Simulation summary

Formula, Symmetry, Theory, Result
Mg2AuZn3, "P63/mmc, no. 194", r²SCAN, net spin moment 0.00 μ_B/atom
α-mercury(I) molybdate, -, r²SCAN+rVV10, mean atomic volume 16.1 Å^3/atom